First-principles data

When Pb4SnSe2Te3 [C2/m] is calculated with DFT (PBEsol), the calculated widest gap near the Fermi level is 0.244 eV and the calculated gap between filled and empty levels is 0.244 eV.